Calculated properties

chalcopyrite MgGeP₂
functional: r2SCAN
cell length a: 5.757 angstrom
c lattice constant: 10.62 angstrom
density: 3.000 g/cm3
mean distance to the closest neighbouring atom: 2.382 angstrom
smallest interatomic separation: 2.331 angstrom
experiment: MgGeP2 (sphalerite, F-43m): density 2.92 g/cm³ (298 K, X-ray)

orthorhombic ordered Zr₀.₅Ti₀.₅O₂ in Pmmm, #47
functional: PBE
density: 4.706 g/cm3
mean distance to the closest neighbouring atom: 2.022 angstrom
cell length a: 3.134 angstrom
unit-cell edge length b: 6.742 angstrom
c lattice constant: 6.783 angstrom
mean interatomic distance between zirconium and its 6 nearest neighbouring atoms: 2.082 angstrom
experiment: Zr0.5Ti0.5O2 (orthorhombic, Pbcn): density 5.15 g/cm³ (theoretical density from unit cell)

trigonal Ga₃PAs₂ in P3m1, #156, neutral native As interstitial (Asᵢ), 36 atoms per supercell, pure elements as reference
functional: PET-OMat-S (machine-learned potential)
energy of formation: 3.1 eV

(11-20) L11 CuPt surface, slab thickness = 9.6 Å
functional: PBE
WF: 4.8 eV

SnGeH, sheet, with F for the outermost H
functional: PBE+SOC
CBM depth below vacuum: 6.7 eV

scheelite-type TcRbO₄
functional: revPBE
E_f: -1.8 eV atom⁻¹

monoclinic ordered In₀.₇₅Ga₀.₂₅As in Cm, #8
functional: PBEsol
smallest interatomic separation: 2.455 angstrom

hexagonal WSn₃S₄Se₄ in P-6m2, #187
functional: rVV10
E_f: -0.2 eV atom⁻¹

monoclinic Al₄P₂AsSb in Cm, #8
functional: PET-OMAD-S+D3(BJ) (machine-learned potential)
Debye temperature from elastic wave velocities: 370.1 K

Ga2NP in P3m1, (11-20) surface, 7.0 Å film
functional: PBE
ionisation energy: 5.3 eV

monoclinic Cd₂ZnMgO₄ in Pm, #6
functional: HSE06@PBE
calculated energy band gap: 2.0 eV

InN in F-43m, (110) surface, 8.9 Å film
functional: HSE06
ionisation energy: 5.8 eV

rhombohedral Ti₄C₃ in R-3m, #166, Zn dopant on a Ti site (Zn_Ti) (site 2 of 2), site fraction 1/16
functional: optB88-vdW
density of states within about 0.4 eV of the Fermi energy: 0.537 states/eV per atom

tetragonal SnCuO₂ in P4mm, #99, isolated sheet, 3-layer slab
functional: LDA
remark: doubtful
WF: 5.4 eV

hexagonal Ag₃Li in P6₃/mmc, #194, neutral missing Li atom (v_Li), biaxially strained by +3% in the (0001) plane, cell of 24 atoms
functional: PBEsol
remark: doubtful
density of states within about 0.4 eV of the Fermi energy: 0.272 states/eV per atom

monoclinic ordered Ta₀.₂₅Nb₀.₇₅P in C2, #5
functional: SCAN
remark: doubtful: it includes the strain energy of another functional's geometry
NbP–TaP mixing energy (I41md endmembers as reference): -0.671 meV/atom

(100) orthorhombic MnP surface in Pnma, #62, slab thickness = 5.1 Å
functional: PBEsol
E_surf: 2.8 J/m^2

monoclinic ordered InTe₀.₅Se₀.₅ in Cm, #8, isolated sheet, 2-layer slab
functional: r2SCAN+D3(BJ)
remark: doubtful
ionisation energy: 5.4 eV

CsHgSb in P63/mmc, Te substituting for Sb, 1 in 8
functional: PBE0
largest single-site spin moment (m_max): 0.196 μ_B

(111) cubic Ag₂O surface in Pn-3m, #224, slab thickness = 10.9 Å
functional: r2SCAN
calculated energy band gap: 0.6 eV
experiment: bulk Ag2O (Pn-3m): band gap 1.2 eV (300 K)

rhombohedral Si₄CGe₃ in R3m, #160, Al dopant on a Si site (Al_Si) (site 1 of 4), dopant: Al, 25%
functional: r2SCAN
density of states within about 0.4 eV of the Fermi energy: 0.175 states/eV per atom

monoclinic Nb₂LiKO₆ in C2, #5
functional: PBEsol
atomic volume: 14 Å^3/atom

MoSeTe in Pnma
functional: r2SCAN+D3(BJ)
calculated energy band gap: 1.0 eV

hexagonal ScMg₂ in P6₃/mmc, #194, neutral missing Sc atom (v_Sc), 24 atoms/cell
functional: r2SCAN
average outward relaxation of the first-neighbor shell around the defect: -0.017 angstrom
largest atomic shift in the host crystal: 0.035 angstrom